Computed values

- wurtzite-stannite copper zinc germanium sulfide (space group #31), Si dopant on a S site (site 1 of 3), 1 in 16: r²SCAN+D3(BJ) (remark: doubtful: it includes the strain energy of another functional's geometry) substitution energy 2.8 eV
- ScIr2Ga4 (space group #166), Zn dopant on a Ga site (10-fold site), 1 in 16: r2SCAN substitution energy 0.4 eV